Calculated properties

hydroxylated (101) face of α-cristobalite SiO2 with 4.9 OH nm⁻² present as single silanols, band of the Si-O stretch of OH bonded to Si (mixed with the motion of the slab's own bonds; one mode per cell) at the reacting site after the step O-HfBr3* + H2S → O-HfBr2(SH)* + HBr (earlier: HfBr4 binds at O-H and loses Br as HBr), in-plane cell area of 1.6 nm² by r²SCAN+rVV10 (remark: such values missed their lab check in r2SCAN+rVV10; the product may have lower forms) => harm. freq. 949 1/cm, harmonic wavenumber with deuterium substituted for hydrogen 956 1/cm
Si vacancy defect near the (001) Si/Si4O5N2 interface, 3.4 Å into the Si from interface 1, at a site bonded to 4 Si by HSE06 (remark: one site in one model; a nearby site is lower; a lower state of another sort isn't counted; a broken-symmetry spin state; this method missed its lab check) => energy of the +1/0 charge transition level above the valence-band maximum of silicon 0.08 eV, trap depth below the Si conduction band, +1/0 transition 1.04 eV, +1/0 trap level above the valence band edge of amorphous Si4O5N2 2.59 eV, energy from the +1/0 transition level up to the amorphous Si4O5N2 CBM 3.42 eV, energy of the 0/-1 charge transition level above the valence-band maximum of silicon 0.73 eV, trap depth below the Si conduction band, 0/-1 transition 0.40 eV
aluminum nitride (AlN), Li_Al–B_Al center, charge -1, spin 1/2, about C1 symmetry, nucleus: N with 1 B at 1.67 Å and 3 Al at 1.93 to 1.94 Å, 2.5 Å from the atom with the most spin by PBEsol on HSE06 geometries => ¹⁴N Fermi contact hyperfine constant 12.3 MHz, ¹⁴N dipolar HFCC A_dip (A∥ = A_iso + 2A_dip) 5.44 MHz, ¹⁴N nuclear quadrupole coupling constant 1.54 MHz, Voronoi spin population of the atom 0.104 electrons
a Ge dangling bond (backed by two Si and one Ge) with added OH near the interface of SiO2 on relaxed Si0.5Ge0.5(001), 1.4 Å into the Si0.5Ge0.5 from interface 1 by HISS (remark: one site in one model; the site was built around H, so may be tight; a lower structure may be missing; its depth differs with its charge; not checked against measurements) => OH binding energy (positive = bound) vs. the free radical, charge state 0 before and after 3.49 eV, ΔE_b (positive if bound) relative to a free OH radical for E_F = E_VBM(Si0.5Ge0.5) 3.36 eV, E_bind (gas-phase OH radical reference, >0 = bound), E_F at midgap of Si0.5Ge0.5 3.49 eV, binding energy of OH (positive for bound) referenced to the free OH radical, E_F at the conduction-band minimum of Si0.5Ge0.5 3.21 eV
wurtzite GaN (space group P63mc), As on N's site next to Fe on Ga's site, charge +2, spin 5/2, about Cs symmetry, nucleus: Ga with 4 N at 1.95 to 1.96 Å, 5.81 Å from the atom with the most spin by PBEsol on HSE06 geometries (remark: a state with opposed spins is lower; not HSE06's ground state; not a gapped ground state in this method; the isotropic part lacks core polarization) => isotropic hf interaction constant a of ⁶⁹Ga -3.77 MHz, Ga-69 dipolar hyperfine constant A_dip (A∥ = A_iso + 2A_dip) 0.21 MHz
rearranged form of fluorinated hexagonal La2O3(0001), with F, after replacing 0.8 O per nm² by 2 F each, removal of one surface atom as LaF3(g), surface area of 1.20 nm² per cell by HSE06//r²SCAN+rVV10 (remark: not checked against measurements; an upper bound) => ΔE_removal at the most favorable site found, with any ligands drawn from the surface 5.22 eV
surface reaction Al(N(CH3)2)(Cp)(ads) → Al(Cp)(ads) + N(CH3)2(ads) on RuAl(110) with Al/Ru termination by harmonic transition-state theory on r²SCAN+rVV10//rev-vdW-DF2 (remark: the same calculation in rev-vdW-DF2 missed its lab check on barriers; an adsorbate's ring lies on the surface, and has nearly left its metal; the saddle has no imaginary mode on a rigid slab; a much lower path may exist; the slab's lower magnetic state isn't used) => log10(k_1/s⁻¹), forward step, T = 200 °C 2.8, log10(k_1/s⁻¹), forward step, T = 300 °C 4.6, log10(k_1/s⁻¹), forward step, T = 400 °C 5.9, log10(k_rev/s⁻¹) at 300 °C, per site at unit coverages 9.7
F-doped amorphous Ga-Zn-O (one F_O, Ga:Zn = 2:1), site-averaged, E_F at the CBM, relative to ½F2 and ½O2 by r2SCAN (remark: a learned potential made the glass; not checked against measurements) => formation energy at charge +1 -0.35 eV, formation energy at charge -1 0.63 eV
hafnium substituting for gallium near the interface of amorphous HfO2 on amorphous InGaZnO4, within a-InGaZnO4, 6.1 Å beyond interface 1, first shell of 4 O by TASK (remark: one site in one model; shallow levels aren't counted) => q for E_VBM ≤ E_F ≤ E_CBM in a-InGaZnO4 1 e
hafnium nitride (HfN) (space group Fm-3m), I_i defect, I kicks out one N and occupies its site, HI and H2 partial pressures of 1 bar each, neglecting compound formation by PBEsol on rescaled r²SCAN geometries (remark: not checked against measurements; the lowest interstitial has a host atom off its site, which may take a high barrier to reach; the small cell strains the interstitial, raising its energy) => log10 of the iodine solubility (atoms per host atom) at 100 °C -194.7, log10 of the iodine solubility (atoms per host atom) at 400 °C -110.1, log10 of the iodine solubility (atoms per host atom) at 800 °C -70.8
monoclinic gallium oxide, Ti_Ga–C_O center, charge 0, spin 1/2, on the Ga site with 6 O at a mean 2.00 Å and the O site with 3 Ga at a mean 1.87 Å, about Cs symmetry, nucleus: Ga with 3 O at 1.86 to 1.89 Å and 1 C at 1.89 Å, 1.89 Å from the atom with the most spin, mean of 2 alike by DD-PBE0 on HSE06 geometries (remark: this charge is never the stable one; the isotropic part lacks core polarization) => isotropic hf interaction constant a of ⁶⁹Ga -124 MHz, Ga-69 dipolar hyperfine constant A_dip (A∥ = A_iso + 2A_dip) 4.01 MHz
clean Al(111), surface Al atom (bonded to 9 Al, and to Si of the adsorbate; 0.2 Å above the adsorbate-free surface's top heavy atom) beside reacted Si2Cl6 (split into Cl5Si2 (on Al) and Cl (on Al)), adsorbed at a surface density of 0.91 × 10¹⁴ per cm² by r²SCAN+rVV10 (remark: other products may be lower) => smallest bond length d(Al–Al) 2.83 Å, max. Al-Al bond distance 2.94 Å, aluminum–silicon bond distance to the adsorbate 2.50 Å
S-covered Ru(10-10) at a coverage of 8.7 S atoms/nm², starting from the clean surface, removal of one surface atom as Ru(g), surface area of 0.92 nm² per cell by RPBE//r²SCAN+rVV10 (remark: not checked against measurements; an upper bound; r2SCAN+rVV10's magnetism here may be an artefact) => ΔE_removal at the most favorable site found, with any ligands drawn from the surface 7.83 eV
monoclinic zirconia, Mg_Zr–C_O center, charge 0, spin 1, on the O site with 3 Zr at a mean 2.09 Å, about C1 symmetry, nucleus: O with 1 C at 1.32 Å, 1 Mg at 2.16 Å and 2 Zr at 2.21 to 2.75 Å, 1.32 Å from the atom with the most spin by DD-PBE0 on HSE06 geometries => ¹⁷O Fermi contact term -12.0 MHz, uniaxial hyperfine constant b of the oxygen-17 nucleus (A∥ = a + 2b) 12.4 MHz, quadrupolar coupling constant χ of oxygen-17 -5.48 MHz, Voronoi spin population of the atom 0.286 electrons
hydroxyl-covered (0001) face of alpha-Al2O3 with 15.3 bridged OH groups/nm², band of the bend of OH bonded to Mo (one mode per cell) at the reacting site after the step O-MoCl4* + H2O → O-MoCl3(OH)* + HCl (earlier: MoCl5 binds at O-H and loses Cl as HCl), in-plane cell area of 1.4 nm² by PBEsol (remark: not checked against measurements; the product may have lower forms) => out-of-plane IR intensity per cell 2.5 km/mol
clean, distorted cubic TaN(100) surface, surface Ta atom (bonded to 5 N, and to N of the adsorbate; 0.5 Å below the adsorbate-free surface's top heavy atom; one of 3 alike) beside intact adsorbed benzotriazole, adsorbed at a surface density of 0.65 × 10¹⁴ per cm² by RPBE ΔSCF on r²SCAN+rVV10 geometries (remark: its lab check passed, but had no case like this; the thin slab distorts; the surface is metastable, as it has a lower form; the slab is probably too thin, so it may be 0.4 eV off; its calibration, in a metal, may not carry over) => BE(Ta 4f7/2) relative to the Fermi edge with single-line experimental calibration 23.78 eV